Simulation summary

According to hybrid DFT (HSE06), Cs₂KBiBr₆ (space group P2₁/c, #14) has a calculated bandgap of 4.32 eV.
At the r²SCAN+rVV10 level, NaAlGeSe₄ (space group I222, #23) shows a calculated bandgap of 1.76 eV.
At the hybrid DFT (HSE06) level, CeGeO4 (space group I41/amd) shows a calculated bandgap of 3.33 eV.
According to QSGW, Ca₂PdTiO₆ (space group P2₁/c, #14) has a calculated bandgap of 2.31 eV.
According to hybrid DFT (HSE06), NaAs₃O₄Cl₂ (space group P1, #1) has a calculated bandgap of 3.78 eV.
At the hybrid DFT (HSE06) level, SbS₂ (space group C2/m, #12) shows a calculated bandgap of 1.79 eV.
According to hybrid DFT (HSE06), Ge₂HI (space group P3m1, #156) has a calculated bandgap of 0.78 eV.
At the hybrid DFT (HSE06) level, chalcopyrite MnGeP₂ shows a calculated bandgap of 1.83 eV.
According to DD-r²SCANH with spin-orbit coupling, BaAsO₂I (space group Ama2, #40) has a calculated bandgap of 4.55 eV.
According to hybrid DFT (HSE06), Na₂S₂O₇ (space group P1̄, #2) has a calculated bandgap of 7.39 eV.
At the hybrid DFT (HSE06) level, CsScF₄ (space group P4/mmm, #123) shows a calculated bandgap of 8.42 eV.
According to r²SCAN+rVV10, KGeH₃ (space group Cm, #8) has a calculated bandgap of 2.80 eV.
At the DFT (r2SCAN) level, CaPdCu₂Be₂ (space group Imma, #74) (no spin) shows a calculated bandgap of 0.00 eV.
According to hybrid DFT (HSE06), CdSiN₂ (space group Pmc2₁, #26) has a calculated bandgap of 2.48 eV.
According to hybrid DFT (HSE06), HfSeS (space group P21/m) has a calculated bandgap of 1.54 eV.
According to r²SCAN+rVV10, HgIn2Sn2 (space group P21/m) has a calculated bandgap of 0.00 eV.